DFT results

[r²SCAN on r²SCAN+rVV10 geometries] NH2- and NH-covered beta-phase Si3N4(0001) (6.0 and 6.0 per nm², respectively), surface N atom (bonded to H and Si, and to W of the adsorbate; accepting an H bond from N, donating an H bond to N; level with the adsorbate-free surface's top heavy atom) beside the adsorbed product of the step N-W(NtBu)2(NMe2)* + NH3 → N-W(NtBu)2(NH2)* + HNMe2 (earlier: W(NtBu)2(NMe2)2 binds at N-H and loses NMe2 as HNMe2), surface coverage 0.67 nm⁻² (remark: the product may have lower forms): Bader charge on N in the ground state = -1.72 e, Bader atomic charge q(N) in the core-hole final state, hole charge counted = -1.45 e